First-principles data

## wurtzite AlN with Zn on 16.7% of the cation sites and Si on 16.7% of the cation sites, (0001) film at +2% biaxial strain, one quasi-random Al32Zn8Si8N48 cell
r²SCAN results
remark: not checked against measurements
static permittivity perpendicular to c (at fixed strain): 9.10
static permittivity along c (at fixed strain): 10.05

## wurtzite Al0.67Sc0.33N co-doped with Mg (4.17% of cation sites) and Si (4.17% of cation sites), no applied stress, one SQS realization with cell contents Al28Sc16Si2Mg2N48
HSE06 results
static permittivity perpendicular to c (at fixed strain): 9.30
static permittivity along c (at fixed strain): 12.69

## wurtzite GaN co-doped with Zn (8.33% of cation sites) and Ti (8.33% of cation sites), no applied stress, one SQS realization with cell contents Ga40Zn4Ti4N48
r²SCAN results
remark: not checked against measurements
static permittivity perpendicular to c (at fixed strain): 10.50
static permittivity along c (at fixed strain): 12.38

## wurtzite GaN with 4.17% Y on the cation sublattice, no applied stress, one SQS realization with cell contents Ga46Y2N48
LDA results
remark: not checked against measurements
static permittivity perpendicular to c (at fixed strain): 10.02
static permittivity along c (at fixed strain): 11.14

## wurtzite GaN co-doped with Zn (12.5% of cation sites) and Sn (12.5% of cation sites), no applied stress, one SQS realization with cell contents Ga36Zn6Sn6N48
PBEsol results
remark: not checked against measurements; the gap is narrow, which makes responses unsure
static permittivity perpendicular to c (at fixed strain): 11.64
static permittivity along c (at fixed strain): 13.09

## wurtzite AlN co-doped with Zn (6.25% of cation sites) and Mo (2.08% of cation sites), no applied stress, one SQS realization with cell contents Al44Zn3MoN48
r²SCAN results
static permittivity perpendicular to c (at fixed strain): 8.41
static permittivity along c (at fixed strain): 10.42

## wurtzite AlN with Zn on 8.33% of the cation sites and Ti on 8.33% of the cation sites, (0001) film at +1% biaxial strain, one quasi-random Al40Zn4Ti4N48 cell
r2SCAN+rVV10 results
remark: not checked against measurements
static permittivity perpendicular to c (at fixed strain): 8.94
static permittivity along c (at fixed strain): 11.87

## wurtzite GaN with B on 4.17% of the cation sites, (0001) film at -2% biaxial strain, one quasi-random Ga46B2N48 cell
LDA results
remark: not checked against measurements
static permittivity perpendicular to c (at fixed strain): 9.28
static permittivity along c (at fixed strain): 10.54

## wurtzite GaN co-doped with Zn (12.5% of cation sites) and Si (12.5% of cation sites), no applied stress, one SQS realization with cell contents Ga36Zn6Si6N48
r2SCAN+rVV10 results
remark: not checked against measurements
static permittivity perpendicular to c (at fixed strain): 9.93
static permittivity along c (at fixed strain): 10.97

## wurtzite AlN co-doped with Mg (4.17% of cation sites) and Ta (2.08% of cation sites), no applied stress, one SQS realization with cell contents Al45Mg2TaN48
r2SCAN+rVV10 results
static permittivity perpendicular to c (at fixed strain): 7.96
static permittivity along c (at fixed strain): 9.59

## wurtzite GaN co-doped with Zn (16.7% of cation sites) and Si (16.7% of cation sites), no applied stress, one SQS realization with cell contents Ga32Zn8Si8N48
HSE06 results
remark: not checked against measurements
static permittivity perpendicular to c (at fixed strain): 9.68
static permittivity along c (at fixed strain): 10.64

## wz-Al0.83Sc0.17N containing compensating V_cation (4.17% of cation sites) and V_N (4.17% of N sites), no applied stress, one SQS realization with cell contents Al38Sc8N46
r2SCAN+rVV10 results
static permittivity perpendicular to c (at fixed strain): 8.81
static permittivity along c (at fixed strain): 12.79